- TiN (space group Fm-3m), dissolved Fe, rich limits set by the pure elements or spontaneous vacancies, ignoring other compounds: optB86b-vdW on r²SCAN geometries (remark: the same calculation in r2SCAN missed its lab check) equilibrium activation energy of diffusion by Ti vacancies, from its most stable site (Ti-rich) 5.55 eV, equilibrium activation energy of diffusion by N vacancies, from its most stable site (Ti-rich) 2.99 eV, equilibrium activation energy of diffusion by Ti vacancies, from its most stable site (N-rich) 3.04 eV, equilibrium activation energy of diffusion by N vacancies, from its most stable site (N-rich) 10.54 eV
- hexagonal Si₃Ti₅ (space group P6₃/mcm, #193), Na impurity, element-rich limits at μi = μi(pure element) or where a vacancy formation energy reaches zero, other compounds neglected: RPBE on r²SCAN geometries (remark: the same calculation in r2SCAN missed its lab check) equilibrium activation energy of diffusion by Ti vacancies, from its most stable site (Ti-rich) 5.08 eV, equilibrium activation energy of diffusion by Ti vacancies, from its most stable site (Si-rich) 3.88 eV
- tetragonal NTi₂ (space group P4₂/mnm, #136), Li impurity, element-rich limits at μi = μi(pure element) or where a vacancy formation energy reaches zero, other compounds neglected: RPBE on r²SCAN geometries (remark: the same calculation in r2SCAN missed its lab check) equilibrium activation energy of diffusion by Ti vacancies, from its most stable site (Ti-rich) 5.40 eV, equilibrium activation energy of diffusion by Ti vacancies, from its most stable site (N-rich) 3.63 eV
- cubic CTi (space group Fm3̄m, #225), Ag impurity, element-rich limits at μi = μi(pure element) or where a vacancy formation energy reaches zero, other compounds neglected: optB86b-vdW on r²SCAN geometries (remark: the same calculation in r2SCAN missed its lab check; this route is in doubt) equilibrium activation energy of diffusion by Ti vacancies, from its most stable site (Ti-rich) 11.01 eV, equilibrium activation energy of diffusion by Ti vacancies, from its most stable site (C-rich) 8.43 eV
- cubic RuTi (space group Pm3̄m, #221), Cu impurity, element-rich limits at μi = μi(pure element) or where a vacancy formation energy reaches zero, other compounds neglected: RPBE on r²SCAN geometries (remark: the same calculation in r2SCAN missed its lab check; may not be converged with the cell's size; this route is in doubt) equilibrium activation energy of diffusion by Ti vacancies, from its most stable site (Ru-rich) 4.74 eV, equilibrium activation energy of diffusion by Ti vacancies, from its most stable site (Ti-rich) 7.86 eV